crystal & symmetry & system & method & work function Φ [eV] \\
\hline
V$_{3}$CAs & Cmcm & (130) surface plane & r2SCAN & 4.3 \\
calcium palladium silicide CaPd$_{2}$Si$_{2}$ & I4/mmm & (103) surface plane & r2SCAN & 3.9 \\
niobium gallium telluride Nb$_{6}$GaTe & Pm$\bar{3}$ & (201) surface plane & PBEsol & 4.0 \\
ZrCu2Cd & Fm-3m & (211) surface & r2SCAN & 4.0 \\
PrCu2Si2 & I4/mmm & (102) surface & r2SCAN & 3.4 \\
Nb$_{6}$GeSb & Pm$\bar{3}$ & (111) surface plane & r2SCAN & 3.8 \\
tantalum nickel arsenide TaNiAs$_{2}$ & Pnma & (100) surface plane, NSP calculation & r2SCAN & 4.4 \\
PrRh2Si2 & I4/mmm & (001) surface, another cut & r2SCAN & 2.5 \\